TiZrO4 in R-3m, at 20 GPa
functional: PBEsol
hole effective mass m$_h$* harmonically averaged over directions: 0.721 m0

Bi$_4$NO$_4$Br in C2/m
functional: PBEsol
hole effective mass m$_h$* harmonically averaged over directions: 0.980 m0

Rb2TaNbO6 in Pmm2, at 5 GPa
functional: PBE
remark: doubtful
hole effective mass m$_h$* harmonically averaged over directions: 1.465 m0

Sn$_3$GeSi$_2$N$_8$ in Pm
functional: PBEsol+D3
remark: doubtful
hole effective mass m$_h$* harmonically averaged over directions: 2.767 m0

GeP, sheet, -2.4% biaxial strain in its plane
functional: PW91
remark: doubtful
hole effective mass m$_h$* harmonically averaged over directions: 0.331 m0

Ti$_3$Sr$_2$BaO$_9$ in P4/mmm
functional: PBEsol
remark: doubtful
hole effective mass m$_h$* harmonically averaged over directions: 1.125 m0

InSc$_5$N$_6$ in C2/m
functional: PBE
hole effective mass m$_h$* harmonically averaged over directions: 0.509 m0

NaCu3O2 in R-3m, at 2.5 GPa
functional: BLYP
hole effective mass m$_h$* harmonically averaged over directions: 0.767 m0

PbSrF$_4$ in P4/nmm, same cell size and shape as BaPbF$_4$
functional: LAK
remark: doubtful
hole effective mass m$_h$* harmonically averaged over directions: 3.795 m0

Ge$_5$Si in Imm2, -0.5% biaxial strain parallel to (001)
functional: PBEsol
remark: doubtful: the gap is so narrow that the bands may be inverted
hole effective mass m$_h$* harmonically averaged over directions: 0.066 m0

TaVO5 in Pm, at 3 GPa
functional: PBEsol
hole effective mass m$_h$* harmonically averaged over directions: 1.881 m0

W$_4$STe$_7$ in Pm
functional: LDA
hole effective mass m$_h$* harmonically averaged over directions: 1.311 m0

ZnCd$_2$MgTe$_4$ in Cm, applied [100]–[010] shear of +4.5%
functional: GLLB-SC
hole effective mass m$_h$* harmonically averaged over directions: 0.282 m0

Al$_3$In$_5$N$_8$ in P3m1, -1.6% biaxial strain parallel to (0001)
functional: PBE
remark: doubtful: the gap is so narrow that the bands may be inverted
hole effective mass m$_h$* harmonically averaged over directions: 0.241 m0

NbTaNa$_6$O$_{16}$ in C2
functional: LDA
remark: doubtful
hole effective mass m$_h$* harmonically averaged over directions: 5.186 m0

WO3 in Pbca
functional: PBE
remark: doubtful
hole effective mass m$_h$* harmonically averaged over directions: 1.676 m0